DFT results

amorphous InGaZnO4 of low density (4.75 g/cm³), O atom (neighbours Zn at 1.89 Å (which has 4 O), In at 2.07 Å (5 O), In at 2.23 Å (5 O)), defect-free, quenched sample 6
functional: LAK ΔSCF on r2SCAN geometries
remark: not checked against measurements; a learned potential made the glass
O 1s core-level binding energy shift relative to the O average in the defect-free film: -0.69 eV